DFT results

an O dangling bond (backed by one Si) with added H near the interface of amorphous SiO2 on monolayer MoS2, 1.1 Å into the amorphous SiO2 from interface 1
functional: HSE06+D3(BJ)
remark: one site in one model; shallow levels aren't counted; a lower structure may be missing
stable charge across the gap of monolayer MoS2: 0.00 e

O vacancy near the SiO2/4H-SiC(1-100) interface, z = 0.4 Å into a-SiO2 (z = 0 at interface 1), bonding neighbors: 2 Si
functional: HSE06 hybrid DFT
remark: one site in one model; this method missed its lab check
isotropic Si-29 hyperfine coupling of the atom with the most spin (charge state +1): -124.3 MHz

the reaction Mo(C6H6)(CO)3* → Mo(cyclo[CCHCHCHCHCH])(CO)3* + H* on Mo(110) precovered with 1.7 C6H6 per nm², 1.75 nm² cell
functional: harmonic transition-state theory on r2SCAN+rVV10//rev-vdW-DF2
remark: the same calculation in rev-vdW-DF2 missed its lab check on clean surfaces' barriers; the barrier may be too high, as the path starts above the reactants' lowest state; may be too fast, as any rise to the separated fragments isn't counted
log10 of the forward rate constant in s⁻¹ (200 °C): -9.5
log10 of the forward rate constant in s⁻¹ (300 °C): -5.5
log10 of the forward rate constant in s⁻¹ (400 °C): -2.6
log10 of the reaction probability per collision from the gas (300 °C, if the layer doesn't block it): 0.0

HfAl (Cmcm), C-vacancy pair (C_i–V_Hf)
functional: r2SCAN + defect scattering theory
remark: not checked against measurements; only metastable, as the same atoms are lower as a pair
residual resistivity in the dilute limit (averaged over directions): 48.2 μΩ cm per at.%
residual resistivity in the dilute limit (along a): 20.8 μΩ cm per at.%
residual resistivity in the dilute limit (along b): 71.8 μΩ cm per at.%
residual resistivity in the dilute limit (along c): 52.1 μΩ cm per at.%

tetragonal SrTiO3 (I4/mcm), Au atom occupying a Ti lattice site (Au_Ti), charge 0, spin 1/2, about C1 symmetry, nucleus: O with 1 Ti at 1.83 Å, 1 Au at 2.15 Å and 3 Sr at 2.56 to 2.80 Å, 2.15 Å from the atom with the most spin
functional: HSE06 hybrid DFT
remark: this charge is never the stable one; some of the distortion may be the host's own
isotropic ¹⁷O hyperfine coupling a: -115 MHz
axial ¹⁷O hyperfine coupling b (A∥ = a + 2b): -27.6 MHz
quadrupole coupling eQVzz/h of ¹⁷O: -4.20 MHz
field-gradient asymmetry η: 0.10
net spin on the atom (in its Voronoi cell): 0.171 electrons
net s spin on the atom (in its PAW sphere): 0.014 electrons

Ir(111) surface with a 1/4 ML (2×2) oxygen overlayer in fcc hollow sites, surface Ir atom (bonded to 9 Ir, and to N of the adsorbate; 1.1 Å below the adsorbate-free surface's top heavy atom) beside reacted SiH3(NEt2) (split into C4H11NSi (on Ir and O), OH (with O from the slab, with no bond to the surface) and H (on Ir)), coverage = 0.98/nm2
functional: RPBE ΔSCF on r2SCAN+rVV10 geometries
remark: its lab check passed, but had no case like this; other products may be lower
core-level Ir 4f7/2 binding energy (from the Fermi level, calibrated to one measured line): 60.69 eV
core-level Ir 4f7/2 binding-energy shift (relative to the substrate's own line): -0.11 eV

the reaction Ti(N(CH3)2)4* → Ti(N(CH3)2)3* + N(CH3)2* on Si-terminated C54-TiSi2(111) precovered with 7.7 CH3 per nm², 1.82 nm² cell
functional: harmonic transition-state theory on optB88-vdW//rev-vdW-DF2
remark: the same calculation in rev-vdW-DF2 missed its lab check on clean surfaces' barriers; the surface itself rearranges; the barrier may be too high, as the path starts above the reactants' lowest state; the layer rearranges into a higher form than its reference, and a lower one may exist; may be too fast, as any rise to the separated fragments isn't counted
log10 of the forward rate constant in s⁻¹ (200 °C): -14.5
log10 of the forward rate constant in s⁻¹ (300 °C): -10.3
log10 of the forward rate constant in s⁻¹ (400 °C): -7.3

AlN(10-10) surface with each top-layer Al capped by one OH and each top-layer N by one H, band of the C-H stretch of CH3 bonded to N (the 3rd highest in wavenumber of 3 such; one mode per cell) at the reacting site after the step O-H* + Hf(NMe2)4 → O-Hf(NMe2)3* + HNMe2, 0.9 nm² supercell
functional: DFT (PBEsol)
remark: not checked against measurements; the product may have lower forms; rough, from few k-points
infrared intensity (per cell, summed over both in-plane directions): 73 km/mol

(110)-oriented CuCl surface, reaction Cu(CNCH3)* + Cl* → Cu vacancy + CuCl(CNCH3)(g) at a top Cu atom (originally bonded to 3 Cl), surface unit cell of 1.60 nm²
functional: r2SCAN+rVV10
remark: not checked against measurements; the whole slab distorted, so it may not be the real surface
desorption energy of the etch product: 1.80 eV

cubic Y2O3, N atom occupying an O lattice site (N_O), charge +4, C1 symmetry, local vibrational mode: the 3rd highest of 3, mostly of atoms other than the defect's N
functional: r2SCAN meta-GGA
remark: its lab check passed, but had no case like this
isotope shift of the harmonic wavenumber (¹⁵N in place of ¹⁴N at the defect's N): -1.5 cm-1

V_O+N near the SiO2-on-Si(001) interface (model 2), Si side of interface 1, d = 0.8 Å
functional: r2SCAN meta-GGA
remark: one site in one model; includes a wider rearrangement of the stack; its depth differs with its charge; the same calculation in HSE06 missed its lab check
transition level above valence band of Si (+1/0): 0.25 eV

the reaction CH2CNH* → CH2CN* + H* on Hf/N-terminated HfN(100)
functional: harmonic transition-state theory on RPBE//rev-vdW-DF2
log10 of the forward rate constant in s⁻¹ (200 °C): 2.8
log10 of the forward rate constant in s⁻¹ (300 °C): 4.7
log10 of the forward rate constant in s⁻¹ (400 °C): 6.1
log10 of the backward rate constant in s⁻¹ (300 °C, per site at unit coverages): -2.7
log10 of the reaction probability per collision from the gas (300 °C): 0.0